Simulation summary

aqueous cleavage of the Si-O bond of SiF3-OPO(OH)2 (a cluster model of phosphosilicate glass) by F⁻, microsolvated by 3 extra waters, 1 mol/L etchant, associative route by r2SCAN-D4/SMD//B3LYP-D4 (remark: this method missed its lab check; the change with temperature is unreliable) → log10 of the pseudo-first-order Eyring rate constant per bond in s⁻¹ at 80 °C and 1 mol/L etchant 8.4
splitting of Si(CH3)2(OH)–OSiH3 (a cluster mimicking low-k organosilica) at the Si–O bond by HF under aqueous conditions, microsolvated by 3 extra waters, 1 mol/L etchant, associative route by LC-ωPBE-D3(BJ)/SMD//B3LYP-D4 (remark: this method missed its lab check; the change with temperature is unreliable) → log10 of the pseudo-first-order Eyring rate constant per bond in s⁻¹ at 80 °C and 1 mol/L etchant -1.2
breaking of the Si-O bond in a cluster model of SiO2, Si(OSiH3)F2-OSiH3, on reaction with H2F3⁻ in the aqueous phase, microsolvated by 3 extra waters, 1 mol/L etchant, associative route by PBE0-D3(BJ)/SMD//B3LYP-D4 (remark: this method missed its lab check; the change with temperature is unreliable) → log10 of the pseudo-first-order Eyring rate constant per bond in s⁻¹ at 80 °C and 1 mol/L etchant 5.2
the aqueous cleavage of the In-As bond of In(OH)2(H2O)-AsH2 (a cluster model of InAs) by water (helped by NH3), 3 further explicit waters, etchant at 1 mol/L, a path on which the metal first binds the new group by PBE0-D3(BJ)/SMD//B3LYP-D4 (remark: this method missed its lab check; the change with temperature is unreliable; the metal has fewer neighbors than in many solids, so may react far more easily than its film; the metal may hold too few waters; ωB97M-V's barriers on metals are below measured ones) → log10 of the pseudo-first-order Eyring rate constant per bond in s⁻¹ at 80 °C and 1 mol/L etchant -2.9
H2PO4⁻-promoted Si–O bond hydrolysis of the SiO2 cluster model Si(OH)2F-OSiH3 in water, microsolvated by 3 extra waters, 1 mol/L etchant, associative route by LC-ωPBE-D3(BJ)/SMD//B3LYP-D4 (remark: this method missed its lab check; the change with temperature is unreliable) → log10 of the pseudo-first-order Eyring rate constant per bond in s⁻¹ at 80 °C and 1 mol/L etchant 4.0, log10 of the pseudo-first-order Eyring rate constant per bond in s⁻¹ at 160 °C and 1 mol/L etchant 3.7
hydrolytic cleavage of the silicon–oxygen bond of the SiO2 model compound Si(OH)3-OSi(OH)3 by H2O in an aqueous medium, 2 additional explicit water molecules, pure water, associative mechanism by ωB97M-V/C-PCM//B3LYP-D4 (remark: this method missed its lab check; the change with temperature is unreliable) → log10(k_Eyring/s⁻¹) per bond at 80 °C in pure water -2.7, log10(k_Eyring/s⁻¹) per bond at 160 °C in pure water -1.8
breaking of the Si-N bond in a cluster model of SiCN, Si(OH)3-NHCH3, on reaction with OH⁻ in the aqueous phase, microsolvated by 3 extra waters, 1 mol/L etchant, associative route by ωB97M-V/C-PCM//B3LYP-D4 (remark: this method missed its lab check; the change with temperature is unreliable; ωB97M-V's Si-N barriers are far below those from measured etch rates) → log10 of the pseudo-first-order Eyring rate constant per bond in s⁻¹ at 80 °C and 1 mol/L etchant 4.9
Si–N scission reaction between F⁻ and a water-solvated silicon nitride cluster (Si(OH)3-NH2), microsolvated by 4 extra waters, 1 mol/L etchant, associative route by PBE0-D3(BJ)/SMD//B3LYP-D4 (remark: this method missed its lab check; the change with temperature is unreliable; ωB97M-V's Si-N barriers are far below those from measured etch rates) → log10 of the pseudo-first-order Eyring rate constant per bond in s⁻¹ at 80 °C and 1 mol/L etchant 4.7
the aqueous oxidation of the Ge-H bond of Ge(GeH3)2(OH)-H (a cluster model of germanium) by peracetic acid, 3 further explicit waters, etchant at 1 mol/L, one-step oxidation by r2SCAN-D4/SMD//B3LYP-D4 (remark: this method missed its lab check; the change with temperature is unreliable; B3LYP-D4 and ωB97M-V disagree, so the saddle may be misplaced; ωB97M-V's barriers for Ge and SiGe are far above those from measured etch rates) → log10 of the pseudo-first-order Eyring rate constant per bond in s⁻¹ at 80 °C and 1 mol/L etchant 3.6
Si–N bond cleavage by H3PO4 together with H3O⁺ in the silicon nitride cluster model Si(OH)3-N(SiH3)2 in aqueous solution, 3 extra explicit H2O, [preassociated etchant] = 1 M, associative mechanism by r2SCAN-D4/SMD//B3LYP-D4 (remark: this method missed its lab check; the change with temperature is unreliable; ωB97M-V's Si-N barriers are far below those from measured etch rates) → common logarithm of the transition-state theory (TST) rate per bond per second with 1 molar pre-associated etchant at 80 °C 3.5, common logarithm of the transition-state theory (TST) rate per bond per second with 1 molar pre-associated etchant at 160 °C 3.3
breaking of the Si-O bond in a cluster model of SiO2, Si(OH)3-OSiH3, on reaction with OH⁻ in the aqueous phase, microsolvated by 3 extra waters, 1 mol/L etchant, associative route by ωB97M-V/C-PCM//B3LYP-D4 (remark: this method missed its lab check; the change with temperature is unreliable) → log10 of the pseudo-first-order Eyring rate constant per bond in s⁻¹ at 80 °C and 1 mol/L etchant 5.0
the aqueous cleavage of the Si-Si bond of Si(SiH3)F2-SiH3 (a cluster model of silicon) by HF, 3 further explicit waters, etchant at 1 mol/L, associative path by PBE0-D3(BJ)/SMD//B3LYP-D4 (remark: this method missed its lab check; the change with temperature is unreliable) → log10 of the pseudo-first-order Eyring rate constant per bond in s⁻¹ at 80 °C and 1 mol/L etchant -0.1
Si(GeH3)2(OH)-H + OH⁻ (aqueous Si-H cleavage, SiGe cluster model), microsolvated by 3 extra waters, 1 mol/L etchant, associative route by r2SCAN-D4/SMD//B3LYP-D4 (remark: this method missed its lab check; the change with temperature is unreliable) → log10 of the pseudo-first-order Eyring rate constant per bond in s⁻¹ at 80 °C and 1 mol/L etchant 3.9
the aqueous cleavage of the Si-O bond of Si(CH3)(OH)2-OSi(OH)3 (a cluster model of a low-k organosilicate) by acid hydrolysis with H3O⁺, 3 further explicit waters, etchant at 1 mol/L, associative path by LC-ωPBE-D3(BJ)/SMD//B3LYP-D4 (remark: this method missed its lab check; the change with temperature is unreliable; probably too high, as the hydronium must stay beside the bond) → log10 of the pseudo-first-order Eyring rate constant per bond in s⁻¹ at 80 °C and 1 mol/L etchant -4.0, log10 of the pseudo-first-order Eyring rate constant per bond in s⁻¹ at 160 °C and 1 mol/L etchant -2.8
the aqueous cleavage of the Si-H bond of Si(AsH2)(SiH3)(OH)-H (a cluster model of silicon with arsenic) by F⁻, 3 further explicit waters, etchant at 1 mol/L, associative path by PBE0-D3(BJ)/SMD//B3LYP-D4 (remark: this method missed its lab check; the change with temperature is unreliable) → log10 of the pseudo-first-order Eyring rate constant per bond in s⁻¹ at 80 °C and 1 mol/L etchant -1.5
aqueous Ge-Si scission with H3PO4 as the etching species (Ge(SiH3)(OH)2-SiH3 cluster for SiGe), 3 extra explicit H2O, [etchant] = 1 M, direct route, no adduct by PBE0-D3(BJ)/SMD//B3LYP-D4 (remark: this method missed its lab check; the change with temperature is unreliable; ωB97M-V's barriers for Ge and SiGe are far above those from measured etch rates) → log10 of the pseudo-first-order Eyring rate constant per bond in s⁻¹ at 80 °C and 1 mol/L etchant -11.1, log10 of the pseudo-first-order Eyring rate constant per bond in s⁻¹ at 160 °C and 1 mol/L etchant -8.8
the aqueous oxidation of the Si-Si bond of Si(OH)-Si at a corner of a ten-atom cage cut from silicon and capped with H, as on a (111) face (a cluster model of silicon) by peracetic acid, 3 further explicit waters, etchant at 1 mol/L, multistep oxidation by PBE0-D3(BJ)/SMD//B3LYP-D4 (remark: this method missed its lab check; the change with temperature is unreliable) → log10 of the pseudo-first-order Eyring rate constant per bond in s⁻¹ at 80 °C and 1 mol/L etchant -0.9
aqueous B-N scission with H3PO4 as the etching species (B(OH)2-NHSiH3 cluster for SiBN), microsolvated by 3 extra waters, 1 mol/L etchant, associative route by PBE0-D3(BJ)/SMD//B3LYP-D4 (remark: this method missed its lab check; the change with temperature is unreliable) → log10 of the pseudo-first-order Eyring rate constant per bond in s⁻¹ at 80 °C and 1 mol/L etchant 3.8, log10 of the pseudo-first-order Eyring rate constant per bond in s⁻¹ at 160 °C and 1 mol/L etchant 3.7
breaking of the Si-O bond in a cluster model of SiO2, Si(OH)3-OSi(OH)F2, on reaction with HF2⁻ in the aqueous phase, microsolvated by 3 extra waters, 1 mol/L etchant, associative route by ωB97M-V/C-PCM//B3LYP-D4 (remark: this method missed its lab check; the change with temperature is unreliable) → log10 of the pseudo-first-order Eyring rate constant per bond in s⁻¹ at 80 °C and 1 mol/L etchant 6.6
the aqueous cleavage of the Si-N bond of Si(NHSiH3)3-NH2 (a cluster model of silicon nitride) by water (helped by NH4⁺), 3 further explicit waters, etchant at 1 mol/L, associative path by r2SCAN-D4/SMD//B3LYP-D4 (remark: this method missed its lab check; the change with temperature is unreliable; the vibrations don't confirm a saddle; ωB97M-V's Si-N barriers are far below those from measured etch rates) → log10 of the pseudo-first-order Eyring rate constant per bond in s⁻¹ at 80 °C and 1 mol/L etchant 3.0
the aqueous cleavage of the Si-Ge bond of SiH2(GeH3)-GeH3 (a cluster model of SiGe) by two HF, 3 further explicit waters, etchant at 1 mol/L, its parts already together, direct path with no adduct by PBE0-D3(BJ)/SMD//B3LYP-D4 (remark: this method missed its lab check; the change with temperature is unreliable; ωB97M-V's barriers for Ge and SiGe are far above those from measured etch rates) → common logarithm of the transition-state theory (TST) rate per bond per second with 1 molar pre-associated etchant at 80 °C -5.6
breaking of the Ge-Si bond in a cluster model of SiGe, GeF3-SiH3, on reaction with OH⁻ in the aqueous phase, microsolvated by 3 extra waters, 1 mol/L etchant, associative route by r2SCAN-D4/SMD//B3LYP-D4 (remark: this method missed its lab check; the change with temperature is unreliable; ωB97M-V's barriers for Ge and SiGe are far above those from measured etch rates) → log10 of the pseudo-first-order Eyring rate constant per bond in s⁻¹ at 80 °C and 1 mol/L etchant -8.1
aqueous cleavage of the Si-O bond of Si(OH)-O at a bridgehead of the cage Si(OSiH2O)3SiH (a cluster model of SiO2) by HF2⁻, microsolvated by 3 extra waters, 1 mol/L etchant, associative route by LC-ωPBE-D3(BJ)/SMD//B3LYP-D4 (remark: this method missed its lab check; the change with temperature is unreliable) → log10 of the pseudo-first-order Eyring rate constant per bond in s⁻¹ at 80 °C and 1 mol/L etchant 3.5
Si-Cl hydrolysis of SiH(SiH3)2-Cl by H2O (halogen-etched Si cluster model, aqueous), 3 additional explicit water molecules, pure water, associative mechanism by PBE0-D3(BJ)/SMD//B3LYP-D4 (remark: this method missed its lab check; the change with temperature is unreliable; rough, as its top isn't a saddle) → log10(k_Eyring/s⁻¹) per bond at 80 °C in pure water 7.3, log10(k_Eyring/s⁻¹) per bond at 160 °C in pure water 7.1